Relaxed structures from a DFT study of these cases:
- interstitial S in VSi2 (P6222)
- a neutral Si vacancy in VSi2 (P6222)
- S trapped at a vacancy of Si in VSi2 (P6222)
- a neutral V vacancy in VSi2 (P6222)
- S trapped at a vacancy of V in VSi2 (P6222)
- S migration by the interstitial mechanism in VSi2 (P6222); on the way S takes a site of Si and pushes that atom out

They can include metastable forms, forms that only their symmetry keeps from distorting, and reference structures, such as a clean host or a free molecule. Many lattices were held, and may come from another functional. Learned potentials proposed many of the starting structures, and made any amorphous part.

A supercell (1 S, 108 Si and 54 V atoms), relaxed in r2SCAN:
163
Lattice="0 0 12.6569 13.5951 0 0 -6.7976 11.7737 0" pbc="T T T"
Si 1.599 0.62 0.749
Si 5.2 11.153 0.75
Si 10.192 3.309 1.024
V -3.399 5.886 1.049
Si -3.394 8.464 1.025
Si 5.665 0.65 1.056
Si 10.046 0.702 1.075
V 12.424 1.931 1.054
V 3.454 1.99 1.056
V 7.912 1.968 1.055
Si 1.161 3.284 1.051
Si 5.693 3.295 1.053
Si -1.169 4.563 1.051
Si 3.372 4.569 1.054
Si 7.891 4.57 1.051
V 1.14 5.887 1.051
V 5.659 5.886 1.051
Si -1.093 7.203 1.051
Si 3.426 7.204 1.054
Si 7.967 7.21 1.051
Si 1.105 8.477 1.053
Si 5.637 8.489 1.051
V -5.626 9.842 1.055
V -1.114 9.805 1.055
V 3.345 9.783 1.056
Si -3.248 11.071 1.075
Si 1.133 11.123 1.055
S 0.002 0.001 2.111
Si 11.212 2.722 3.144
Si -4.414 9.05 3.144
V 6.798 -0.001 3.17
V 11.337 0.049 3.165
Si 4.537 1.269 3.169
Si 9.028 1.292 3.195
Si 2.264 2.647 3.169
Si 6.785 2.654 3.169
V 4.529 3.93 3.169
V 9.049 3.937 3.165
V -0.003 3.986 3.164
Si -2.269 5.23 3.164
Si 2.271 5.205 3.166
Si 6.79 5.195 3.166
Si 9.067 6.542 3.164
Si 0.008 6.578 3.166
Si 4.527 6.568 3.166
V -2.251 7.836 3.165
V 2.269 7.843 3.168
V 6.801 7.787 3.164
Si 0.013 9.119 3.169
Si 4.534 9.126 3.169
Si -2.229 10.481 3.195
Si 2.261 10.504 3.168
V -4.538 11.725 3.165
Si -0.264 1.696 3.472
Si 7.06 10.077 3.47
Si 3.44 0.634 5.271
Si 7.949 0.638 5.286
Si 12.445 0.593 5.35
V 1.159 1.962 5.312
V 5.659 1.96 5.277
V 10.187 1.967 5.286
Si -1.188 3.321 5.309
Si 3.376 3.288 5.274
Si 7.896 3.287 5.277
Si 1.169 4.571 5.282
Si 5.688 4.562 5.277
Si 10.209 4.569 5.276
V -1.132 5.885 5.278
V 3.399 5.886 5.273
V 7.93 5.888 5.278
Si -3.411 7.204 5.276
Si 1.11 7.211 5.277
Si 5.629 7.202 5.283
Si -1.098 8.486 5.277
Si 3.422 8.485 5.274
Si 7.986 8.452 5.309
V -3.389 9.806 5.285
V 1.139 9.813 5.276
V 5.639 9.811 5.312
Si -1.152 11.135 5.286
Si 3.357 11.139 5.271
Si -5.648 11.179 5.348
Si 5.639 0.637 7.384
Si 10.163 0.638 7.388
Si 1.108 0.65 7.413
V -1.135 1.966 7.387
V 3.4 1.963 7.38
V 7.931 1.964 7.384
Si 1.161 3.3 7.393
Si 5.694 3.286 7.383
Si 10.222 3.291 7.387
Si -1.157 4.577 7.401
Si 3.372 4.564 7.384
Si 7.901 4.561 7.385
V -3.399 5.886 7.387
V 1.134 5.89 7.388
V 5.664 5.883 7.388
Si -1.103 7.212 7.385
Si 3.426 7.209 7.384
Si 7.955 7.196 7.401
Si -3.424 8.482 7.387
Si 1.104 8.487 7.383
Si 5.637 8.472 7.393
V -5.662 9.807 7.387
V -1.133 9.809 7.384
V 3.398 9.81 7.38
Si -3.365 11.134 7.388
Si 1.16 11.135 7.384
Si 5.69 11.122 7.413
V 2.271 -0.001 9.49
V 6.798 0 9.49
V 11.325 0 9.49
Si 0.01 1.284 9.464
Si 4.543 1.286 9.476
Si 9.059 1.275 9.49
Si 2.279 2.655 9.484
Si 6.798 2.65 9.491
Si 11.326 2.652 9.489
V 0.001 3.925 9.497
V 4.534 3.927 9.489
V 9.062 3.923 9.493
Si -2.267 5.202 9.493
Si 2.267 5.202 9.493
Si 6.798 5.2 9.494
Si 0 6.573 9.494
Si 4.531 6.571 9.493
Si 9.065 6.572 9.493
V 2.264 7.846 9.489
V 6.797 7.848 9.497
V -2.264 7.85 9.492
Si -4.528 9.12 9.489
Si 0 9.123 9.491
Si 4.519 9.118 9.484
Si -2.261 10.498 9.49
Si 2.256 10.487 9.476
Si 6.788 10.488 9.464
Si 12.505 0.699 11.528
Si -5.708 11.074 11.527
Si 3.471 0.632 11.568
Si 7.945 0.648 11.6
V 1.12 1.984 11.564
V 5.663 1.962 11.599
V 10.188 1.968 11.591
Si -1.17 3.297 11.605
Si 3.375 3.297 11.594
Si 7.898 3.292 11.599
Si 1.161 4.567 11.602
Si 5.69 4.566 11.6
Si 10.22 4.57 11.59
V -1.132 5.88 11.6
V 3.399 5.886 11.604
V 7.93 5.893 11.6
Si -3.422 7.203 11.59
Si 1.107 7.207 11.599
Si 5.638 7.206 11.603
Si -1.1 8.481 11.599
Si 3.423 8.476 11.594
Si 7.968 8.477 11.606
V -3.39 9.805 11.591
V 1.135 9.811 11.599
V 5.678 9.789 11.565
Si -1.147 11.125 11.6
Si 3.328 11.141 11.568

A supercell (1 S, 108 Si and 54 V atoms), relaxed in r2SCAN:
163
Lattice="0 0 12.6569 13.5951 0 0 -6.7976 11.7737 0" pbc="T T T"
Si 1.448 0.69 0.843
Si 5.217 11.092 0.769
Si 10.044 0.695 1.05
V 12.435 1.955 1.042
Si 10.198 3.308 1.03
Si -1.093 7.202 1.048
Si 3.418 7.205 1.049
Si -3.395 8.467 1.036
Si 1.094 8.48 1.048
Si 5.625 8.483 1.035
V 3.304 9.78 1.028
Si 1.118 11.129 1.048
Si 5.642 0.645 1.054
V 3.431 1.977 1.063
V 7.899 1.972 1.051
Si 1.161 3.298 1.057
Si 5.683 3.293 1.056
Si -1.17 4.564 1.05
Si 3.375 4.567 1.056
Si 7.887 4.569 1.053
V 1.14 5.888 1.051
V 5.657 5.889 1.056
V 10.193 5.888 1.054
Si 7.958 7.21 1.06
V -5.649 9.813 1.065
V -1.128 9.806 1.057
Si -3.303 11.098 1.075
Si 6.709 11.665 2.2
Si 11.238 2.716 3.147
Si 4.475 9.144 3.143
V 6.788 0.006 3.168
V 11.27 0.082 3.15
Si 4.538 1.269 3.17
Si 9.028 1.298 3.178
Si 2.271 2.648 3.179
Si 6.785 2.661 3.169
V 4.529 3.936 3.176
V 9.05 3.94 3.166
V -0.001 3.987 3.169
Si -2.263 5.224 3.167
Si 2.274 5.207 3.167
Si 6.796 5.2 3.171
Si 9.074 6.539 3.173
Si 0.013 6.578 3.166
Si 4.538 6.583 3.162
V -2.227 7.821 3.166
V 2.272 7.848 3.164
V 6.828 7.868 3.194
Si -4.362 9.025 3.184
Si 0.011 9.12 3.168
Si -2.227 10.483 3.19
Si 2.242 10.514 3.16
V -4.545 11.68 3.212
Si -0.181 1.676 3.428
S 7.178 10.087 3.486
V 5.683 9.815 5.235
Si 3.461 0.638 5.284
Si 7.952 0.641 5.279
Si 12.454 0.607 5.323
V 1.164 1.963 5.336
V 5.661 1.961 5.278
V 10.188 1.967 5.281
Si -1.18 3.318 5.305
Si 3.38 3.29 5.281
Si 7.901 3.287 5.277
Si 1.173 4.574 5.286
Si 5.696 4.565 5.279
Si 10.217 4.563 5.28
V -1.123 5.885 5.283
V 3.411 5.892 5.269
V 7.943 5.879 5.286
Si -3.372 7.184 5.282
Si 1.118 7.212 5.276
Si 5.644 7.21 5.274
Si -1.083 8.484 5.281
Si 3.428 8.489 5.272
V -3.367 9.802 5.301
V 1.138 9.814 5.277
Si -1.142 11.133 5.287
Si 3.354 11.139 5.26
Si 8.056 8.4 5.361
Si -5.614 11.195 5.426
Si 5.637 0.639 7.388
Si 10.164 0.636 7.379
Si 1.116 0.669 7.449
V -1.13 1.962 7.382
V 3.404 1.967 7.389
V 7.929 1.963 7.383
Si 1.168 3.311 7.399
Si 5.694 3.287 7.386
Si 10.223 3.286 7.386
Si -1.156 4.573 7.4
Si 3.378 4.571 7.385
Si 7.902 4.553 7.388
V -3.394 5.879 7.396
V 1.139 5.894 7.389
V 5.667 5.888 7.384
Si -1.099 7.21 7.39
Si 3.433 7.214 7.38
Si 7.955 7.173 7.421
Si -3.421 8.474 7.397
Si 1.106 8.489 7.38
Si 5.65 8.486 7.374
V -5.655 9.8 7.397
V -1.135 9.81 7.386
V 3.4 9.814 7.369
Si -3.368 11.133 7.403
Si 1.157 11.138 7.379
Si 5.689 11.116 7.397
V 2.271 0.001 9.506
Si -0.006 1.285 9.481
Si 4.537 1.278 9.489
Si 9.057 1.271 9.485
Si 6.796 2.648 9.492
Si 11.325 2.65 9.486
Si 2.279 2.656 9.489
V 0.002 3.923 9.5
V 4.534 3.926 9.493
V 9.063 3.921 9.493
Si -2.265 5.197 9.497
Si 2.269 5.203 9.493
Si 6.798 5.197 9.495
Si 0 6.571 9.494
Si 4.532 6.569 9.488
Si 9.07 6.569 9.504
V -2.263 7.845 9.498
V 2.261 7.843 9.482
V 6.796 7.85 9.497
Si -4.524 9.117 9.499
Si -0.004 9.119 9.489
Si 4.517 9.113 9.466
Si -2.262 10.493 9.497
Si 2.254 10.485 9.468
Si 6.796 10.498 9.471
V -0.003 11.77 9.488
V 4.526 11.77 9.484
Si 12.494 0.677 11.549
V 5.657 9.777 11.531
Si 3.452 0.631 11.59
Si 7.937 0.65 11.595
V 1.119 1.988 11.561
V 5.663 1.963 11.6
V 10.185 1.969 11.587
Si -1.174 3.298 11.601
Si 3.372 3.292 11.599
Si 7.896 3.293 11.599
Si 1.161 4.569 11.602
Si 5.69 4.566 11.603
Si 10.216 4.571 11.595
V -1.134 5.883 11.599
V 3.398 5.884 11.602
V 7.928 5.892 11.603
Si -3.425 7.206 11.6
Si 1.104 7.207 11.597
Si 5.634 7.201 11.597
Si -1.104 8.485 11.601
Si 3.419 8.472 11.579
Si 7.961 8.478 11.609
V -3.396 9.808 11.603
V 1.125 9.813 11.59
Si -5.704 11.084 11.568
Si -1.157 11.129 11.601
Si 3.319 11.142 11.556

A supercell (1 S, 107 Si and 54 V atoms), relaxed in r2SCAN:
162
Lattice="0 0 12.6569 13.5951 0 0 -6.7976 11.7737 0" pbc="T T T"
Si -3.429 8.485 1.049
Si -3.293 11.108 1.038
S 1.052 0.607 1.054
Si 5.651 0.647 1.051
Si 10.159 0.641 1.055
V -1.092 1.938 1.052
V 3.367 1.944 1.053
V 7.934 1.964 1.055
Si 5.701 3.292 1.054
Si 10.224 3.286 1.051
Si 1.175 3.367 1.071
Si -1.164 4.562 1.059
Si 3.386 4.57 1.057
Si 7.904 4.564 1.054
V -3.398 5.887 1.054
V 1.139 5.894 1.055
V 5.668 5.889 1.053
Si -1.103 7.212 1.054
Si 3.427 7.211 1.054
Si 7.958 7.211 1.058
Si 1.109 8.49 1.054
Si 5.635 8.478 1.054
V -1.124 9.813 1.053
V 3.389 9.806 1.054
V -5.664 9.86 1.056
Si 1.16 11.136 1.054
Si 5.618 11.092 1.054
V 2.239 0.017 3.083
V 6.794 0.001 3.164
V 11.335 0.011 3.16
Si -0.036 1.298 3.236
Si 4.532 1.279 3.155
Si 9.062 1.277 3.166
Si 2.272 2.674 3.175
Si 6.797 2.65 3.164
Si 11.321 2.654 3.157
V -0.002 3.92 3.169
V 4.533 3.924 3.162
V 9.066 3.924 3.163
Si -2.267 5.203 3.166
Si 2.267 5.207 3.166
Si 6.798 5.202 3.164
Si -0.003 6.573 3.165
Si 4.532 6.572 3.165
Si 9.063 6.575 3.164
V -2.269 7.85 3.162
V 6.796 7.849 3.161
V 2.266 7.85 3.166
Si -4.536 9.127 3.153
Si 0 9.123 3.164
Si 4.528 9.122 3.164
Si -2.263 10.491 3.17
Si 2.265 10.499 3.163
Si 6.776 10.486 3.177
Si 3.414 0.638 5.255
Si 7.956 0.638 5.273
Si 12.473 0.635 5.296
V 1.133 1.967 5.281
V 5.659 1.961 5.27
V 10.192 1.964 5.276
Si -1.163 3.285 5.278
Si 3.376 3.288 5.278
Si 7.902 3.287 5.274
Si 1.159 4.561 5.278
Si 5.693 4.563 5.272
Si 10.222 4.562 5.275
V -1.134 5.886 5.275
V 3.398 5.887 5.275
V 7.929 5.887 5.272
Si -3.426 7.212 5.273
Si 1.105 7.21 5.274
Si 5.638 7.212 5.272
Si -1.108 8.487 5.272
Si 3.425 8.487 5.275
Si 7.959 8.489 5.268
V -3.403 9.811 5.268
V 1.133 9.812 5.273
V 5.665 9.815 5.274
Si -5.681 11.141 5.262
Si -1.164 11.138 5.272
Si 3.368 11.137 5.273
Si 1.102 0.636 7.383
Si 5.635 0.638 7.38
Si 10.166 0.638 7.384
V -1.132 1.963 7.389
V 3.397 1.961 7.382
V 7.93 1.962 7.383
Si 1.164 3.287 7.391
Si 5.692 3.286 7.383
Si 10.226 3.287 7.385
Si -1.16 4.562 7.386
Si 3.37 4.561 7.386
Si 7.903 4.563 7.383
V -3.397 5.888 7.383
V 1.133 5.886 7.386
V 5.664 5.887 7.382
Si -1.105 7.211 7.383
Si 3.426 7.211 7.384
Si 7.959 7.213 7.38
Si -3.427 8.489 7.38
Si 1.105 8.487 7.383
Si 5.635 8.486 7.382
V -5.664 9.812 7.376
V -1.133 9.812 7.379
V 3.399 9.812 7.383
Si -3.369 11.138 7.375
Si 1.16 11.136 7.382
Si 5.691 11.135 7.383
V 6.798 -0.001 9.49
V 11.332 -0.001 9.492
Si 0.01 1.283 9.503
Si 4.536 1.279 9.486
Si 9.065 1.276 9.493
Si 2.259 2.638 9.51
Si 6.798 2.65 9.493
Si 11.332 2.65 9.498
V -0.003 3.922 9.498
V 4.528 3.921 9.495
V 9.063 3.924 9.493
Si -2.265 5.2 9.492
Si 2.266 5.196 9.493
Si 6.798 5.2 9.492
Si -0.002 6.572 9.493
Si 4.53 6.572 9.492
Si 9.062 6.573 9.491
V -2.267 7.849 9.491
V 2.266 7.849 9.493
V 6.797 7.845 9.49
Si -4.534 9.124 9.487
Si -0.001 9.125 9.491
Si 4.531 9.121 9.493
Si -2.268 10.497 9.487
Si 2.265 10.498 9.49
Si 6.786 10.486 9.469
V -4.528 11.772 9.485
Si -5.691 11.092 11.529
Si 3.452 0.63 11.589
Si 7.957 0.639 11.6
Si 12.469 0.626 11.588
V 5.665 1.964 11.603
V 10.195 1.962 11.605
Si -1.16 3.281 11.613
Si 3.375 3.285 11.61
Si 7.904 3.286 11.601
Si 1.157 4.568 11.595
Si 5.693 4.562 11.601
Si 10.226 4.562 11.601
V -1.134 5.884 11.604
V 3.398 5.884 11.602
V 7.931 5.889 11.603
Si -3.425 7.209 11.599
Si 1.104 7.212 11.601
Si 5.638 7.209 11.599
Si -1.106 8.485 11.601
Si 3.427 8.486 11.602
Si 7.959 8.478 11.608
V -3.403 9.812 11.597
V 1.134 9.811 11.6
V 5.677 9.811 11.605
Si -1.153 11.133 11.599
Si 3.367 11.134 11.601
V 1.136 1.931 11.683

A supercell (1 S, 108 Si and 53 V atoms), relaxed in r2SCAN:
162
Lattice="0 0 12.6569 13.5951 0 0 -6.7976 11.7737 0" pbc="T T T"
Si -3.44 11.042 0.944
Si 1.084 0.608 1.006
Si 5.647 0.605 1.026
Si -1.108 7.209 1.048
Si 7.958 7.205 1.05
Si -3.437 8.474 1.044
Si 1.108 8.483 1.043
Si 5.641 8.481 1.047
V -1.145 9.81 1.049
V 3.398 9.806 1.046
V 7.924 9.791 1.01
Si 1.171 11.129 1.047
Si 5.675 11.116 1.045
Si 10.169 0.635 1.05
V 3.364 1.9 1.124
V 7.937 1.957 1.056
V 12.46 1.956 1.056
Si 1.143 3.255 1.057
Si 5.699 3.276 1.06
Si 10.23 3.283 1.058
Si -1.162 4.564 1.05
Si 3.363 4.551 1.065
Si 7.905 4.559 1.055
V 1.136 5.886 1.052
V 5.662 5.876 1.055
V 10.196 5.878 1.052
Si 3.43 7.21 1.053
S 3.011 0.314 2.959
Si 4.819 1.458 3.144
Si 6.832 10.52 3.138
V 6.827 0.001 3.159
V 11.344 0.004 3.162
Si 0.011 1.279 3.185
Si 9.083 1.274 3.168
Si 11.348 2.648 3.171
Si 6.896 2.716 3.182
Si 2.217 2.799 3.205
V 4.539 3.947 3.177
V 9.077 3.938 3.167
V -0.008 3.958 3.164
Si -2.262 5.208 3.163
Si 6.804 5.226 3.167
Si 2.267 5.251 3.169
Si -0.002 6.58 3.16
Si 4.54 6.583 3.167
Si 9.065 6.589 3.162
V -2.266 7.835 3.156
V 6.798 7.846 3.165
V 2.27 7.858 3.162
Si -4.549 9.115 3.163
Si 0.03 9.114 3.155
Si 4.553 9.139 3.154
Si -2.173 10.41 3.186
Si 2.279 10.5 3.159
Si -5.606 11.149 5.241
Si 7.968 0.648 5.277
Si 12.496 0.649 5.275
Si 3.345 0.654 5.328
V 1.121 1.997 5.311
V 5.68 1.983 5.301
V 10.202 1.969 5.28
Si -1.155 3.295 5.277
Si 3.389 3.28 5.293
Si 7.927 3.301 5.301
Si 1.168 4.575 5.279
Si 5.702 4.571 5.281
Si 10.232 4.569 5.277
V -1.129 5.896 5.271
V 3.406 5.9 5.28
V 7.936 5.888 5.277
Si -3.424 7.215 5.269
Si 1.109 7.223 5.273
Si 5.646 7.215 5.276
Si -1.103 8.501 5.269
Si 3.438 8.496 5.267
Si 7.966 8.499 5.271
V -3.393 9.796 5.307
V 1.14 9.82 5.27
V 5.683 9.819 5.26
Si 3.378 11.143 5.273
Si -1.182 11.178 5.266
Si 1.101 0.635 7.386
Si 10.17 0.643 7.383
Si 5.634 0.65 7.39
V -1.131 1.968 7.386
V 3.401 1.975 7.417
V 7.934 1.967 7.393
Si 1.165 3.298 7.396
Si 5.699 3.299 7.398
Si 10.23 3.293 7.386
Si -1.156 4.573 7.386
Si 3.374 4.576 7.39
Si 7.905 4.574 7.395
V -3.394 5.89 7.383
V 1.138 5.9 7.385
V 5.667 5.896 7.387
Si -1.101 7.218 7.38
Si 3.43 7.222 7.383
Si 7.96 7.215 7.379
Si -3.425 8.488 7.378
Si 1.109 8.497 7.378
Si 5.641 8.498 7.378
V -1.131 9.823 7.371
V 3.404 9.818 7.378
V 7.926 9.816 7.384
Si -3.376 11.136 7.402
Si 1.164 11.142 7.38
Si 5.698 11.14 7.375
V 2.265 0 9.493
V 6.8 0.001 9.489
Si -0.001 1.274 9.487
Si 4.536 1.275 9.498
Si 9.067 1.275 9.493
Si 6.797 2.646 9.499
Si 11.329 2.648 9.494
Si 2.262 2.654 9.499
V -0.001 3.925 9.495
V 4.528 3.924 9.499
V 9.063 3.923 9.495
Si -2.266 5.198 9.492
Si 2.265 5.202 9.498
Si 6.793 5.197 9.498
Si -0.002 6.575 9.49
Si 4.527 6.571 9.494
Si 9.06 6.567 9.489
V -2.268 7.848 9.484
V 2.263 7.85 9.49
V 6.79 7.843 9.488
Si -4.541 9.115 9.472
Si 0.002 9.127 9.484
Si 4.528 9.121 9.485
Si -2.261 10.499 9.476
Si 2.266 10.497 9.488
Si 6.79 10.495 9.482
V 4.529 11.772 9.487
V -3.394 9.781 11.541
Si 3.424 0.64 11.591
Si 7.956 0.637 11.6
Si 12.491 0.634 11.596
V 1.123 1.96 11.583
V 5.668 1.954 11.605
V 10.199 1.959 11.602
Si -1.158 3.279 11.601
Si 3.371 3.265 11.609
Si 7.906 3.28 11.604
Si 1.163 4.555 11.608
Si 5.689 4.552 11.607
Si 10.226 4.556 11.602
V -1.13 5.881 11.597
V 3.402 5.874 11.611
V 7.931 5.876 11.601
Si -3.422 7.194 11.593
Si 1.106 7.205 11.597
Si 5.637 7.202 11.599
Si -1.103 8.479 11.593
Si 3.427 8.482 11.598
Si 7.96 8.469 11.582
V 1.134 9.808 11.595
V 5.66 9.804 11.588
Si -5.699 11.114 11.569
Si -1.164 11.116 11.586
Si 3.37 11.132 11.596

A supercell (1 S, 108 Si and 53 V atoms), relaxed in r2SCAN:
162
Lattice="0 0 12.6569 13.5951 0 0 -6.7976 11.7737 0" pbc="T T T"
Si 0.84 0.672 0.823
Si -3.102 11.102 0.822
Si 10.216 3.294 1.05
Si -1.16 4.567 1.048
V -3.402 5.89 1.049
V 1.137 5.883 1.049
Si -1.105 7.206 1.048
Si 1.114 8.479 1.049
Si 10.16 0.642 1.056
Si 5.7 0.676 1.058
V 3.402 1.93 1.065
V 7.941 1.969 1.052
V 12.446 1.966 1.063
Si 1.163 3.278 1.052
Si 5.698 3.292 1.054
Si 3.375 4.565 1.054
Si 7.904 4.565 1.051
V 5.665 5.887 1.054
Si 3.426 7.208 1.051
Si 7.956 7.209 1.055
Si -3.427 8.495 1.052
Si 5.632 8.482 1.054
V -5.666 9.843 1.065
V -1.115 9.807 1.063
V 3.39 9.805 1.052
Si 1.171 11.132 1.056
Si 5.631 11.098 1.058
S -4.53 11.772 2.263
V 6.806 -0.001 3.177
V 11.321 0 3.176
Si -0.084 1.346 3.222
Si 4.609 1.344 3.183
Si 9.063 1.278 3.167
Si 2.28 2.745 3.196
Si 6.807 2.66 3.168
Si 11.313 2.662 3.171
V 4.542 3.948 3.17
V 9.063 3.925 3.164
V -0.007 3.952 3.163
Si -2.264 5.204 3.159
Si 2.267 5.219 3.163
Si 6.795 5.205 3.164
Si -0.001 6.569 3.159
Si 4.535 6.568 3.164
Si 9.063 6.554 3.163
V -2.258 7.822 3.163
V 2.268 7.849 3.164
V 6.788 7.826 3.171
Si -4.545 9.028 3.196
Si 0.018 9.111 3.17
Si 4.523 9.113 3.168
Si -2.18 10.426 3.222
Si 6.721 10.43 3.183
Si 2.267 10.496 3.167
Si 3.342 0.636 5.202
Si -5.607 11.137 5.201
Si 7.964 0.64 5.279
Si 12.484 0.628 5.293
V 1.132 1.971 5.269
V 5.673 1.971 5.286
V 10.189 1.965 5.278
Si -1.159 3.285 5.272
Si 3.388 3.286 5.286
Si 7.905 3.291 5.28
Si 1.166 4.564 5.269
Si 5.697 4.569 5.28
Si 10.222 4.564 5.274
V -1.132 5.887 5.269
V 3.4 5.892 5.276
V 7.93 5.882 5.276
Si -3.43 7.209 5.27
Si 1.108 7.21 5.274
Si 5.633 7.204 5.28
Si -1.106 8.488 5.272
Si 3.425 8.482 5.28
Si 7.942 8.488 5.286
V -3.397 9.802 5.269
V 1.141 9.809 5.279
V 5.657 9.803 5.286
Si -1.154 11.146 5.293
Si 3.366 11.133 5.279
Si 1.103 0.624 7.354
Si 5.633 0.639 7.382
Si 10.167 0.639 7.383
V 3.407 1.959 7.371
V 7.929 1.963 7.384
V 12.457 1.964 7.38
Si 1.159 3.281 7.375
Si 5.694 3.289 7.388
Si 10.224 3.289 7.382
Si -1.161 4.566 7.38
Si 3.371 4.565 7.384
Si 7.904 4.565 7.387
V -3.397 5.888 7.381
V 1.132 5.886 7.381
V 5.665 5.887 7.388
Si -1.104 7.208 7.38
Si 3.426 7.209 7.387
Si 7.959 7.209 7.384
Si -3.424 8.492 7.375
Si 1.106 8.485 7.382
Si 5.636 8.485 7.388
V -1.127 9.81 7.38
V 3.401 9.81 7.383
V 7.923 9.815 7.371
Si -3.368 11.149 7.354
Si 1.163 11.134 7.383
Si 5.697 11.134 7.381
V 2.266 0 9.466
V 6.803 0.003 9.484
Si 0.004 1.27 9.466
Si 4.545 1.284 9.473
Si 9.067 1.278 9.491
Si 11.329 2.65 9.488
Si 2.273 2.657 9.466
Si 6.801 2.654 9.492
V 0.002 3.925 9.482
V 4.534 3.928 9.492
V 9.065 3.926 9.492
Si -2.264 5.2 9.488
Si 2.266 5.201 9.49
Si 6.8 5.202 9.494
Si -0.001 6.574 9.488
Si 4.531 6.572 9.494
Si 9.064 6.572 9.49
V -2.266 7.849 9.482
V 2.266 7.848 9.492
V 6.796 7.846 9.492
Si -4.538 9.117 9.467
Si 0.001 9.124 9.488
Si 4.529 9.119 9.492
Si -2.269 10.503 9.466
Si 2.264 10.495 9.491
Si 6.786 10.489 9.474
V 4.527 11.77 9.484
Si 3.402 0.684 11.537
V 1.133 1.979 11.546
V -3.398 9.795 11.546
Si -5.667 11.09 11.537
Si 7.962 0.642 11.599
Si 12.472 0.641 11.575
V 5.67 1.964 11.593
V 10.2 1.963 11.599
Si -1.163 3.292 11.592
Si 3.37 3.29 11.601
Si 7.905 3.287 11.6
Si 1.16 4.565 11.597
Si 5.693 4.563 11.601
Si 10.226 4.565 11.598
V -1.133 5.887 11.597
V 3.399 5.882 11.601
V 7.931 5.892 11.601
Si -3.425 7.208 11.597
Si 1.104 7.209 11.598
Si 5.638 7.211 11.601
Si -1.102 8.481 11.592
Si 3.425 8.486 11.6
Si 7.96 8.484 11.601
V 1.131 9.811 11.599
V 5.659 9.81 11.593
Si -1.141 11.132 11.575
Si 3.368 11.132 11.599
